DFT results

aluminum-doped HfO2 in the polar Pca2_1 phase, Al on 6.25% of cation sites with compensating V_O on 1.56% of O sites, (001) film at +2% biaxial strain, one quasi-random Hf30Al2O63 cell, single domain, axis 1 the long one and 3 along the polarization as counted from fluorite
functional: LDA
remark: not checked against measurements
d33,f along the film normal: -4.89 pm/V

calcium-doped Hf0.5Zr0.5O2 in the polar Pca2_1 phase, Ca on 3.12% of cation sites with compensating V_O on 1.56% of O sites, (001) film at +2% biaxial strain, one quasi-random Zr16Hf15CaO63 cell, single domain, axis 1 the long one and 3 along the polarization as counted from fluorite
functional: r2SCAN
remark: not checked against measurements
d33,f along the film normal: -5.65 pm/V

strontium-doped Hf0.5Zr0.5O2 in the polar Pca2_1 phase, Sr on 6.25% of cation sites with compensating V_O on 3.12% of O sites, (111) film at +2% biaxial strain, one quasi-random Hf15Zr15Sr2O62 cell, single domain, axis 1 the long one and 3 along the polarization as counted from fluorite
functional: r2SCAN+rVV10
remark: not checked against measurements
d33,f along the film normal: 1.23 pm/V

polar orthorhombic (Pca21) HfO2 with Ba on 3.12% of the cation sites and compensating vacancies on 1.56% of the O sites, (001) film at 0% biaxial strain, one quasi-random Hf31BaO63 cell, single domain, axis 1 the long one and 3 along the polarization as counted from fluorite
functional: LDA
remark: not checked against measurements
d33,f along the film normal: -4.02 pm/V

polar orthorhombic (Pca21) ZrO2 with Gd on 6.25% of the cation sites and compensating vacancies on 1.56% of the O sites, (111) film at -1% biaxial strain, one quasi-random Zr30Gd2O63 cell, single domain, axis 1 the long one and 3 along the polarization as counted from fluorite
functional: r2SCAN+rVV10
remark: not checked against measurements; functionals disagree widely
d33,f along the film normal: -2.07 pm/V

wurtzite AlN with Zn on 8.33% of the cation sites and Si on 8.33% of the cation sites, (0001) film at 0% biaxial strain, one quasi-random Al40Zn4Si4N48 cell, single domain
functional: PBEsol
remark: the same calculation in r2SCAN+rVV10 missed its lab check
d33,f along the film normal: 4.20 pm/V

magnesium-doped HfO2 in the polar Pca2_1 phase, Mg on 3.12% of cation sites with compensating V_O on 1.56% of O sites, (001) film at +1% biaxial strain, one quasi-random Hf31MgO63 cell, single domain, axis 1 the long one and 3 along the polarization as counted from fluorite
functional: r2SCAN+rVV10
remark: not checked against measurements
d33,f along the film normal: -4.08 pm/V

polar orthorhombic (Pca21) ZrO2 with uncompensated vacancies on 1.56% of the O sites, (111) film at 0% biaxial strain, Zr32O63 cell, single domain, axis 1 the long one and 3 along the polarization as counted from fluorite
functional: PBEsol
remark: not checked against measurements
d33,f along the film normal: -2.10 pm/V

polar orthorhombic (Pca21) ZrO2 with Ge on 6.25% of the cation sites, (001) film at -3% biaxial strain, one quasi-random Zr30Ge2O64 cell, single domain, axis 1 the long one and 3 along the polarization as counted from fluorite
functional: PBEsol
remark: not checked against measurements
d33,f along the film normal: -2.05 pm/V

barium-doped Hf0.5Zr0.5O2 in the polar Pca2_1 phase, Ba on 3.12% of cation sites with compensating V_O on 1.56% of O sites, (111) film at -2% biaxial strain, one quasi-random Zr16Hf15BaO63 cell, single domain, axis 1 the long one and 3 along the polarization as counted from fluorite
functional: LDA
remark: not checked against measurements
d33,f along the film normal: -3.66 pm/V

Pca2₁ ZrO2 with an uncompensated oxygen-vacancy concentration of 3.12% of the O sublattice, (001) film at 0% biaxial strain, Zr32O62 cell, single domain, axis 1 the long one and 3 along the polarization as counted from fluorite
functional: LDA
remark: not checked against measurements
d33,f along the film normal: -6.64 pm/V

wurtzite GaN co-doped with Mg (8.33% of cation sites) and Ti (8.33% of cation sites), (0001) film at 0% biaxial strain, one quasi-random Ga40Mg4Ti4N48 cell, single domain
functional: r2SCAN
remark: the same calculation in r2SCAN+rVV10 missed its lab check
d33,f along the film normal: 2.71 pm/V